Q: What does DFT-r2SCAN give for Zn2SnSiN4 (Pmn21)?
A: The max. principal κ_L (300 K, BTE, r2SCAN) is 42.03 W m-1 K-1.

Task: estimate the r2SCAN+rVV10 result for AgGa2AsSe2 (I-4m2).
Answer: max. principal κ_L (300 K, BTE, r2SCAN) 2.19 W m-1 K-1

Task: estimate the DFT-r2SCAN result for scheelite-type CaMoO4.
Answer: max. principal κ_L (300 K, BTE, r2SCAN) 3.60 W m-1 K-1 and κ_L(isotopically pure)/κ_L(natural) − 1 (r2SCAN, 300 K) 1.04 %

Task: estimate the DFT-r2SCAN result for 10H-SiC (P3m1, No. 156).
Answer: max. principal κ_L (300 K, BTE, r2SCAN) 386.12 W m-1 K-1

Q: What does DFT-r2SCAN give for zircon-type TmVO4?
A: The max. principal κ_L (300 K, BTE, r2SCAN) is 8.45 W m-1 K-1.

Task: estimate the r2SCAN+rVV10 result for ordered Mg0.8Cd0.2Se (I-4, No. 82) (temperature: 300).
Answer: max. principal κ_L (300 K, BTE, r2SCAN) 7.56 W m-1 K-1, isotopically pure average lattice thermal conductivity at room temperature (r2SCAN, BTE) 7.46 W m-1 K-1, fractional four-phonon contribution to the inverse lifetime of heat-carrying phonons at room temperature from Boltzmann transport theory at the r2SCAN level 13.1 %, mean free path above which phonons carry half of the heat at room temperature (Boltzmann transport, r²SCAN) 139.6 nm, r2SCAN phonon thermal conductivity in the a direction at room temperature from Boltzmann transport theory 7.56 W m-1 K-1 and b-axis κ_l at room temperature obtained by solving the BTE with the r²SCAN functional 7.56 W m-1 K-1

Q: What does DFT-r2SCAN give for CaAl2Sb2O7 (R32, No. 155)?
A: The max. principal κ_L (300 K, BTE, r2SCAN) is 5.52 W m-1 K-1.

Q: What does DFT-r2SCAN give for LaPoF (P6_3/mmc, No. 194)?
A: The max. principal κ_L (300 K, BTE, r2SCAN) is 3.34 W m-1 K-1.

Q: What does DFT-r2SCAN give for TlCuHfSe3 (Cmcm, No. 63)?
A: The max. principal κ_L (300 K, BTE, r2SCAN) is 1.41 W m-1 K-1.

Task: estimate the DFT-r2SCAN result for Ag2ZrTe3 (C2/m, No. 12).
Answer: max. principal κ_L (300 K, BTE, r2SCAN) 1.19 W m-1 K-1

Q: What does DFT-r2SCAN give for GePN3 (P2_1, No. 4)?
A: The max. principal κ_L (300 K, BTE, r2SCAN) is 64.45 W m-1 K-1.

Q: What does DFT-r2SCAN give for CdZn4Se4S (Imm2, No. 44)?
A: The max. principal κ_L (300 K, BTE, r2SCAN) is 11.04 W m-1 K-1 and the κ_L(isotopically pure)/κ_L(natural) − 1 (r2SCAN, 300 K) is 3.15 %.